{"compound": "(-111)-oriented monoclinic HfO2 with a hydroxylated surface holding 2.3 terminal OH, 2.3 bridged OH and 2.3 H2O per square nanometre", "system": "surface Hf atom (bonded to 6 O, and to O of the adsorbate; 1.9 Å below the adsorbate-free surface's top heavy atom) beside reacted HCOOH (split into CHO2 (on Hf) and H (on O)), surface coverage 0.76 nm⁻²", "method": "PBEsol ΔSCF on r2SCAN+rVV10 geometries", "remark": "its lab check passed, but had no case like this; other products may be lower; less sure for a transition metal in a compound", "Hf 4f7/2 chemical shift referenced to the substrate's own Hf 4f7/2 line [eV]": 0.23}
{"compound": "silanol-terminated SiO2 (α-cristobalite, (101) face) with 4.9 single ≡Si–OH sites per nm²", "system": "Hf atom (in Cl3H2HfO3Ti; bonded to 3 O, and to 2 O of the surface) of the adsorbed product of the step Hf-O-H* + TiCl4 → Hf-O-TiCl3* + HCl (earlier: HfCl4 binds at O-H and loses Cl as HCl, then H2O replaces the grafted group's Cl with OH, releasing HCl (three times)), surface coverage 0.61 nm⁻²", "method": "PBEsol ΔSCF on r2SCAN+rVV10 geometries", "remark": "not checked against measurements; the product may have lower forms; less sure for a transition metal in a compound", "Hf 4f7/2 CLS relative to Hf coordinated to 4 Cl in an isolated HfCl4 molecule [eV]": -1.12}
{"compound": "(10-10) surface of AlN with one OH group bound to each outermost aluminum atom and one hydrogen atom to each outermost nitrogen atom", "system": "Hf atom (in C6H18HfN3; bonded to 3 N, and to 2 O of the surface) of the adsorbed product of the step O-H* + Hf(NMe2)4 → O-Hf(NMe2)3* + HNMe2, surface coverage 1.08 nm⁻²", "method": "PBEsol ΔSCF on r2SCAN+rVV10 geometries", "remark": "not checked against measurements; the surface is metastable, as it has a lower form; the product may have lower forms; less sure for a transition metal in a compound", "Hf 4f7/2 chemical shift ΔEB relative to Hf with 4 N nearest neighbours in Hf(NMe2)4 vapour [eV]": -0.54}
{"compound": "bare amorphous Al2O3", "system": "Hf atom (in Cl3Hf; bonded to 3 Cl, and to 2 O of the surface) of reacted HfCl4 (split into Cl3Hf (on Al and O) and Cl (on Al)), coverage 0.90 per nm²", "method": "r2SCAN ΔSCF on r2SCAN+rVV10 geometries", "remark": "not checked against measurements; one small patch, and a learned potential made the glass; other products may be lower; less sure for a transition metal in a compound", "Hf 4f7/2 CLS relative to Hf coordinated to 4 Cl in an isolated HfCl4 molecule [eV]": -0.75, "initial-state contribution to the Hf 4f7/2 core-level shift relative to Hf bonded to 4 Cl in gas-phase HfCl4 [eV]": 0.05, "core-hole screening part of the Hf 4f7/2 CLS relative to Hf coordinated to 4 Cl in an isolated HfCl4 molecule [eV]": -0.80}
{"compound": "Si(100)-(2×1), with one OH and one H on each dimer, and every OH on the same side of the row", "system": "Hf atom (bonded to 4 Cl, and to 2 O of the surface) of intact adsorbed HfCl4, coverage 0.85 per nm²", "method": "HSE06 ΔSCF on r2SCAN+rVV10 geometries", "remark": "not checked against measurements; less sure, as electrons probably drifted into a level that the hole pulls down; less sure for a transition metal in a compound", "Hf 4f7/2 CLS relative to Hf coordinated to 4 Cl in an isolated HfCl4 molecule [eV]": -2.51}